With HISS, we obtain for substitutional Ta on the Hf site (Ta_Hf) in ferroelectric orthorhombic HfO2 (net spin 1 μB at charge -2 and 0 μB at charge -3, in a metastable form at charge -3) (remark: one charge is never the lowest (negative U); a lower electronic state was found; such barriers missed their lab check, and real ones can be far lower) a ΔE_b for electron capture, q = -2 (classical, from potential energy curves along the configuration coordinate) of 0.07 eV and a Marcus barrier for electron capture in charge state -2 of 0.04 eV.